Crystal & Space group & Method & Result \\
\hline
AsOF & Cc & DD-r2SCANH & computed band gap E$_g$ 7.48 eV \\
AgAuGa$_2$Te$_8$ & P$\bar{1}$ & MACE-MPA-0 (machine-learned potential) & mean atomic volume 28.1 Å^3/atom \\
FeMnTa$_4$V$_2$ & P4/mmm & PBEsol+DMFT & maximum long-time d-shell magnetic moment in the paramagnetic phase 0.323 Bohr magnetons; instantaneous d-shell moment (maximum over sites) 1.861 Bohr magnetons; quasiparticle mass renormalisation 1.283 \\
antiperovskite Co$_3$CuN & - & HSE06 & computed band gap E$_g$ 0.00 eV \\